Compound  Space group  Case  Theory  Remark  Shortest In–O bond length, q = +1 [Å]  In off-site displacement, q = +1 [Å]
ferroelectric LiNbO3  R3c  In on Nb's site  r2SCAN  this charge state isn't settled  2.05  0.19